Computed values

## β-gallium sesquioxide, N(O)-Sn(Ga) pair, charge +1, spin 1/2, on the Ga site with 6 O at a mean 2.00 Å and the O site with 3 Ga at a mean 1.87 Å, about Cs symmetry, nucleus: O with 3 Ga at 1.82 to 1.95 Å, 2.93 Å from the atom with the most spin, mean of 2 alike
HSE results
principal component of A(¹⁷O) with the smallest absolute value: 1.13 MHz
¹⁷O A-tensor eigenvalue of intermediate magnitude: 1.25 MHz
oxygen-17 hyperfine interaction tensor eigenvalue farthest from zero: -5.95 MHz
A_iso^core(¹⁷O): 1.73 MHz

## 3C-carborundum (F-43m, no. 216), N(i), total magnetic moment 0 μB for q = +1 and 1 μB for q = 0
HSE results
remark: the spin is unsure; such barriers missed their lab check, and real ones can be far lower
Eb,n (classical, CC diagram, q = +1 before capture): 0.16 eV
ΔEb for e⁻ capture (Marcus), initial charge state +1: 0.22 eV
ΔEb for hole capture, q = 0 (classical, from potential energy curves along the configuration coordinate): 0.41 eV
ΔEb for h⁺ capture (Marcus), initial charge state 0: 0.22 eV

## CaO (Fm-3m), in shear on (001) along [110], other stresses relaxed
r²SCAN results
strain perpendicular to the slip plane at a shear strain of 1.4%: 0.0 %
strain perpendicular to the slip plane at a shear strain of 3.5%: 0.0 %
strain perpendicular to the slip plane at a shear strain of 7%: 0.1 %
strain perpendicular to the slip plane at a shear strain of 10.5%: 0.3 %
strain perpendicular to the slip plane at a shear strain of 14%: 0.6 %
strain perpendicular to the slip plane at a shear strain of 17.5%: 0.9 %

## AlEt3 adsorbed on fluorinated rutile SnO2(110), with 4.7 terminal F and 4.7 bridging F per nm², coverage 0.78 per nm², reacted: its Al on 2 F, rearranged, and in the adsorbate 1 Al-C bond opened and 1 C-C bond formed
r2SCAN+rVV10 results
remark: electrons probably enter the slab's conduction band, so it's sensitive to the cell and method
nonlocal dispersion contribution to the adsorption energy: -0.47 eV

## an O vacancy with added OH near the interface of SiO2 on Si0.75Ge0.25(001) strained to Si, 0.3 Å into the Si0.75Ge0.25 from interface 1
HISS results
remark: one site in one model; a lower structure may be missing; not checked against measurements
energy released on binding a free OH radical, EF at the VBM of Si0.75Ge0.25: 4.94 eV
Eb relative to an isolated OH radical (positive if bound), EF at midgap of Si0.75Ge0.25: 4.36 eV
binding energy (positive if bound) relative to a free OH radical, Fermi level at the CBM of Si0.75Ge0.25: 3.77 eV

## the reaction N2H4* → 2 NH2* on Ir(111) precovered with 1.9 acac per nm², 1.61 nm² cell, acac: acetylacetonate
r2SCAN+rVV10//rev-vdW-DF2 results
remark: the same calculation in rev-vdW-DF2 missed its lab check on clean surfaces' barriers; the clean surface's cell may differ in width
coverage-induced shift of the transition-state energy from its clean-surface value, both relative to the gas phase: 0.12 eV

## amorphous-phase GeSe, reaction Ge-Se + HF → Ge-F + H-Se of one molecule with one Ge-Se bond, attack on the Ge of an GeSe2 unit at one 2.55 Å bond chosen for a low saddle point, leaving Se shared by 2 Ge with a bridging angle of 107°
r2SCAN+rVV10 results
remark: barely checked against measurements; a learned potential made the glass; probably about 0.2 eV too low, to judge by coupled cluster on molecules; the attacked bond doesn't fully break
transition-state energy relative to the gas-phase molecule and pristine glass: 0.27 eV
barrier height from the molecule's lowest-energy configuration adjacent to the bond: 0.64 eV

## the gas-phase dissociative ionization e⁻ + NbF5(NHMe2) → NbF5⁺ + HNMe2 + 2 e⁻
r2SCAN-D4//ωB97X-D3(BJ) results
remark: not checked against measurements
thermochemical threshold Eth(0 K): 14.55 eV

## protonolysis reaction Si(CH3)(OCH3)3(g) + CH3OH(g) → Si(OCH3)4(g) + CH4(g)
ωB97M-V//ωB97X-D3(BJ) results
Eckart tunnelling factor κ at 100 °C for the highest TS: 3.4
Eckart tunnelling factor κ at 200 °C for the highest TS: 2
Eckart tunnelling factor κ at 300 °C for the highest TS: 1.6
Eckart tunnelling factor κ at 400 °C for the highest TS: 1.4

## cubic indium monoarsenide (F-43m, no. 216), (111)[11-2] shear loading, all other σij = 0
RPBE results
remark: not checked against measurements
engineering shear strain at peak shear stress: 35 %

## InGaZnO4 in a low-density amorphous state at 4.75 g/cm³, H atom (neighbours Ga at 1.63 Å (which has 3 O), In at 2.25 Å (5 O); nearest O at 2.64 and 2.67 Å) at an O vacancy with one H 4.1 Å away (charge +1; as H on metal; the missing O was bonded to 2 Ga and 1 Zn; the metals nearest to the vacant site are Zn at 2.0 Å, Ga at 2.5 Å, Ga at 3.3 Å, In at 3.6 Å and In at 3.7 Å)
LAK on r2SCAN geometries results
remark: such values missed their lab check, which had only other elements; a learned potential made the glass; includes a lasting rearrangement of the glass
C_Q (e²qQ/h) of ²H: 0.056 MHz
η (EFG): 0.35

## trimethylsilylated α-cristobalite SiO2(101) (2.4 OSiMe3/nm², 2.4 OH/nm²), C atom (in a molecule with no bond to the surface; bonded to O and 2 C; one of 2 alike) of intact adsorbed 2,2,6,6-tetramethyl-3,5-heptanedione (enol), at a coverage of 0.61/nm²
r2SCAN on r2SCAN+rVV10 geometries results
remark: one of several forms of this termination
C Bader charge (ground state): 0.64 e
q_Bader(C) with the core hole (hole charge included): -0.48 e
core-hole-induced increase in the adsorbate's Bader electron count (overestimates CT): 0.07

## amorphous In-Ga-Zn oxide (In:Ga:Zn = 2:1:1), metal with a share of the trapped electrons at an O vacancy holding one H (charge -1; with two electrons trapped on metals)
HSE06 ΔSCF on r2SCAN geometries results
remark: not checked against measurements; a learned potential made the glass; without the cell's charged background, about 0.2 eV higher per unit of positive charge; most sites may ionize in a larger cell; some sites aren't minima in HSE06; some sites include a lasting rearrangement of the glass; most sites are probably less stable than at charge +1
Ga 2p BE shift vs. the defect-free film's Ga mean (average of 21 Ga sites): -0.48 eV
minimum Ga 2p core-level binding-energy shift over 21 Ga sites (relative to the Ga mean in the defect-free film): -1.17 eV
shift in Ga 2p core-electron binding energy (ΔCEBE) from the Ga average of the film without defects, maximum of 21 gallium sites: 0.03 eV
Ga 2p XPS binding-energy shift from the element's average in the defect-free film (mean over the 16 sites 3-fold coordinated by O): -0.56 eV
Ga 2p XPS binding-energy shift from the element's average in the defect-free film (mean over the 3 sites 4-fold coordinated by O): -0.25 eV
In 3d BE shift vs. the defect-free film's In mean (average of 33 In sites): -0.55 eV

## ferroelectric LiTaO3 (R3c), Pt on Li's site
DD-RSH-CAM results
remark: spin-orbit coupling matters here, and is left out; less sure for a partly filled d or f shell; an unsure finite-size correction; a charge may not be stable; the carriers may be the host's own
E(6+/5+) - E_VBM: 1.21 eV
E_CBM - E(6+/5+): 5.33 eV

## bare In0.5Ga0.5As(110), C atom (bonded to 3 H and C; one of 2 alike) of intact adsorbed iPrOH, coverage 0.69 per nm²
PBEsol ΔSCF on r2SCAN+rVV10 geometries results
remark: not checked against measurements; the alloy is an ordered stand-in
C 1s core-level shift (CLS) relative to C bonded to 3 H and C in gas-phase iPrOH, averaged over 2 such atoms: -0.56 eV

## a-InGaO (In:Ga = 1:2), O atom (of a hydroxyl; neighbours Ga at 1.91 Å (which has 4 O), In at 2.29 Å (6 O), In at 2.33 Å (6 O); H at 0.991 Å; 0.99 Å from the defect) at interstitial H (charge +1; as a hydroxyl; nearest metals Ga at 2.4 Å, Ga at 2.5 Å, In at 2.5 Å, Ga at 2.6 Å and In at 2.8 Å), broadening width 1 eV, energies corrected to reproduce the experimental peak in ZnO
r2SCAN with half a core hole results
remark: not checked against measurements; a learned potential made the glass
O K-edge XANES peak height (absolute cross section, peak 1 of 2): 0.93 Mb
σ_peak (O K-edge, 2nd of 2 peaks): 1.49 Mb

## amorphous In-Zn oxide (In:Zn = 1:3), O atom (neighbours Zn at 1.91 Å (which has 3 O), In at 2.11 Å (6 O), Zn at 2.13 Å (4 O), Zn at 2.18 Å (4 O); 2.73 Å from the defect) at an O vacancy (charge +2; the missing O was bonded to 4 Zn; nearest metals Zn at 1.5 Å, Zn at 1.9 Å, Zn at 2.8 Å, Zn at 2.9 Å and Zn at 3.0 Å), 1 eV broadening, energy scale calibrated to ZnO's measured peak
r2SCAN with half a core hole results
remark: not checked against measurements; a learned potential made the glass; includes a lasting rearrangement of the glass
O K-edge XANES peak height (absolute cross section, peak 1 of 2): 1.25 Mb
σ_peak (O K-edge, 2nd of 2 peaks): 0.46 Mb

## clean β-Si3N4(10-10) surface, surface Si atom (bonded to 3 N, and to Cl of the adsorbate; 0.4 Å above the adsorbate-free surface's top heavy atom) beside reacted HCl (split into Cl (on Si) and H (on N)), at a coverage of 0.76/nm²
HSE06 ΔSCF on r2SCAN+rVV10 geometries results
remark: its lab check passed, but had no case like this; other products may be lower
BE(Si 2p3/2) relative to E_vac of the surface prior to adsorption (single-line experimental calibration): 108.16 eV
binding energy offset of the silicon 2p3/2 photoemission peak from the substrate's own peak: 0.72 eV

## inverse spinel dizinc stannate (P4_122, no. 91), Co(Sn)
DD-RSH-CAM results
remark: less sure for a partly filled d or f shell; the host's gap may be too wide; this method missed its lab check
E(0/1−) - E_VBM: 2.03 eV
E_CBM - E(0/1−): 2.75 eV

## isolated Fe atom adsorbed at the B-type ledge of Ru(0001) (triangular microfacet geometry)
GGA-PBEsol results
adatom energy at the step bottom relative to the terrace: -0.650 eV

## O vacancy with added N near the amorphous SiO2/amorphous InGaZnO4 interface, within non-crystalline InGaZnO4, 2.2 Å from interface no. 2
HISS results
remark: one site in one model; the glass itself may hold the carrier; the same calculation in HSE06 missed its lab check
defect level (0/-1) above EV of a-InGaZnO4: 2.81 eV

## gaseous Ge(Me-amd)2, name: bis(N,N'-dimethylacetamidinato)germanium
binary-encounter-Bethe (BEB) theory on G0W0 levels//ωB97X-D3(BJ) results
remark: not checked against measurements
electron energy at the ionization cross section maximum: 70 eV

## oxygen vacancy near the interface of (0001)-oriented Al0.25Ga0.75N with Al2O3, 1.1 Å into the amorphous Al2O3 from interface 1, the Ga face, (0001), of Al0.25Ga0.75N against Al2O3, total charge 0, reaction: the O vacancy + H2 → 2 H on its cations
HSE06 + transition-state theory with a kT/h prefactor results
remark: one path at one site in one model; not checked against measurements
log10(k_forward [s⁻¹]), ZPE included, at 125 °C: 10.4
log10(k_forward [s⁻¹]), ZPE included, at 400 °C: 11.6
log10 kr (s⁻¹, ZPE-corrected, T = 125 °C): -14.3
log10 kr (s⁻¹, ZPE-corrected, T = 400 °C): -2.9

## a-GaZnO (Ga:Zn = 1:2), Ga atom (bonded to 4 O at 1.82 to 1.95 Å), quenched, defect-free, sample ID 6
r²SCAN results
remark: such values missed their lab check; a learned potential made the glass
C_Q (e²qQ/h) of ⁷¹Ga: 21.6 MHz
η (EFG): 0.79